Simulation summary

HSE06 ΔSCF on r²SCAN+rVV10 geometries gives a C atom (in C5H5F3O2; bonded to O and 2 C, and to C of the surface) of reacted trifluoroacetylacetone (enol) (turned into C6H8F3O2 (with CH3 from the slab, on Si)) on (101)-oriented α-cristobalite SiO2 with surface concentrations of 2.4 × 10¹⁴ OSi(CH3)3/cm² and 2.4 × 10¹⁴ OH/cm² (surface coverage 0.61 nm⁻²) (remark: not checked against measurements; one of several forms of this termination; other products may be lower) a core-level C 1s binding-energy shift (relative to C bonded to O and 2 C in gaseous Htfac, 1.24, 1.41 and 1.54 Å from its heavy neighbours) of -1.69 eV.

PBEsol ΔSCF on r²SCAN+rVV10 geometries gives a C atom (bonded to 3 H and C; one of 3 alike) of intact adsorbed tBuCOOH on hydroxylated (-111) surface of monoclinic ZrO2 with 4.5 bridging OH groups per nm² (surface coverage 0.75 nm⁻²) (remark: not checked against measurements; at best metastable, as a reacted form is lower) a core-level C 1s binding-energy shift (relative to C bonded to 3 H and C in gaseous tBuCOOH, a mean over 3 such atoms) of -0.50 eV.